Computed values

BaCaTi₂O₆ (space group Pm, No. 6) by MACE-MPA-0 (machine-learned potential) → formation energy per atom -3.22 eV atom⁻¹
Rb₃Co₂O₄ (space group Cmcm, No. 63) by PBE+U → unit-cell parameter a 6.331 angstrom, b 9.780 angstrom, lattice constant c 10.81 angstrom
GaAlN2 (space group Pmn21) by HSE06@PBE → calculated minimum direct band gap 4.272 eV
gallium(III) phosphide by GW (G0W0@PBE) → calculated minimum direct band gap 2.668 eV [experiment: smallest direct gap = 2.78 eV (298 K, at zone centre)]
alpha-calcium fluoride, shear strain of +6.75% between the [001] and [110] directions by revPBE → elastic strain energy 4.975 meV/atom, shear stress σ_s 1.611 GPa
PIrO₃ (space group P4mm, No. 99), pressure: 5 GPa by PBEsol → N(E) within ~0.2 eV of E_F 0.505 states/eV per atom
wurtzite silver(I) bromide by PBEsol → modulus of rigidity (Hill average) 3.85 GPa, Hill Young's modulus E_H 11.15 GPa, C11 42.83 GPa, C12 35.49 GPa, C13 32.73 GPa [experiment: AgBr (Fm-3m): Young's modulus = 25.3 GPa; AgBr (rocksalt, Fm-3m): shear modulus = 9 GPa]
PbGe₂SiO₈ (space group P2, No. 3) by PBE → bulk modulus B 182 GPa
HfTaSi4 (space group Amm2) by PET-OMAD-S (machine-learned potential) → volume per atom 15.2 Å³ per atom
Ga₅Al₃N₈ (space group P3m1, No. 156) by LDA → calculated minimum direct band gap 2.588 eV
In₂Ga₂SbAs₃ (space group R3m, No. 160) by PET-OMat-S (machine-learned potential) → lowest optical phonon frequency at Γ (imaginary shown as negative) 32.59 cm^-1
Ge₂ScGaTe₅ (space group P3m1, No. 156) by rev-vdW-DF2 → unit-cell parameter a 4.102 angstrom, lattice constant c 17.27 angstrom, crystallographic density D_x 5.924 g/cm³, average nearest-neighbor distance ⟨d_NN⟩ 2.840 angstrom
aluminium niobate (space group Cmmm, No. 65), (001) in-plane biaxial strain of +1% by PBE → unit-cell parameter a 6.496 angstrom, b 6.651 angstrom, lattice constant c 2.980 angstrom, crystallographic density D_x 4.742 g/cm³, average nearest-neighbor distance ⟨d_NN⟩ 1.969 angstrom, shortest bond length from Nb to its first coordination sphere 1.994 angstrom
ZrTi₆N₇ (space group C2/m, No. 12), (001) in-plane biaxial strain of +1.6% by PBEsol → N(E) within ~0.4 eV of E_F 0.411 states/eV per atom, elastic strain energy 8.605 meV/atom, half-trace of the in-plane stress tensor (compression negative) 8.694 GPa
Pb₂HfNbO₆ (space group P4/mmm, No. 123) by r²SCAN → N(E) within ~0.2 eV of E_F 0.381 states/eV per atom
AlBNAs (space group R3m), -2.25% biaxial strain in the (0001) plane by PBE (remark: doubtful: the gap is so narrow that the bands may be crossed or inverted) → calculated minimum direct band gap 0.669 eV
In₈P₃As₅ (space group Pm, No. 6), Pm ordering, 42% unlike pairs by LAK (remark: doubtful: it includes the strain energy of another functional's geometry) → formation energy per atom -0.44 eV atom⁻¹
Sc₂AlN₃ (space group Immm, No. 71), (001) in-plane biaxial strain of +1.5% by PBEsol → lowest optical phonon frequency at Γ (imaginary shown as negative) -70.66 cm^-1
LaYAl₂O₆ (space group R32, No. 155), (0001) in-plane biaxial strain of +1% by MACE-MPA-0 (machine-learned potential) → volume per atom 11.0 Å³ per atom
La₂TiFeO₆ (space group R3̄, No. 148) by LDA → N(E) within ~0.2 eV of E_F 0.342 states/eV per atom, spin polarization P close to the Fermi level -100 %, highest spin moment of any atom 3.693 Bohr magnetons
Mn₂HgCd (space group Fm3̄m, No. 225), +1.2% [111] uniaxial strain by PET-OMat-S (machine-learned potential) → volume per atom 18.3 Å³ per atom
RuCu₂Al₆ (space group I4/mmm, No. 139) by MACE-MPA-0 (machine-learned potential) → modulus of rigidity (Hill average) 39.66 GPa, Hill Young's modulus E_H 104.8 GPa, C11 147.1 GPa, C12 59.27 GPa, C13 81.63 GPa, C33 143.0 GPa
Pb2ZrSnO6 (space group R3m), -0.8% biaxial strain in the (0001) plane by PBE → m_h* (harmonic average over directions) 0.827 m_e
LaYSc₂O₆ (space group P3̄m1, No. 164) by MACE-MPA-0 (machine-learned potential) → lowest optical phonon frequency at Γ (imaginary shown as negative) 81.03 cm^-1
Cu2InGaO4 (space group P-3m1) by PBE → effective mass of electrons 0.45 m_e
GeSi7 (space group Amm2), at 3 GPa by PBEsol (remark: without LO-TO splitting) → maximum zone-center phonon frequency (no LO-TO splitting) 517 cm^-1
Ta₂MoN₃ (space group P6̄, No. 174) by PET-OMat-S (machine-learned potential) → modulus of rigidity (Hill average) 144.1 GPa, Hill Young's modulus E_H 373.7 GPa, C11 469.6 GPa, C12 247.7 GPa, C13 184.0 GPa, C33 587.9 GPa
Cu₂Cd₅ (space group P6₃/mmc, No. 194) by SevenNet-l3i5 (machine-learned potential) → volume per atom 19.0 Å³ per atom
MnFeCoNi₉ (space group Amm2, No. 38) by PET-OMat-S (machine-learned potential) → modulus of rigidity (Hill average) 91.74 GPa, Hill Young's modulus E_H 234.7 GPa
Ta2Nb2WC5 (space group R-3m), -1% biaxial strain in the (0001) plane by PBEsol → unit-cell parameter a 3.098 angstrom, lattice constant c 38.58 angstrom, crystallographic density D_x 12.30 g/cm³, average nearest-neighbor distance ⟨d_NN⟩ 2.193 angstrom, shortest bond length from Nb to its first coordination sphere 2.208 angstrom, maximum distance from Nb to its first-shell neighbors 2.223 angstrom
NaCl-type hafnium monocarbide by LDA → volume per atom 12.0 Å³ per atom
Sr3P4 (space group Fdd2) by WC → effective mass of electrons 0.69 m_e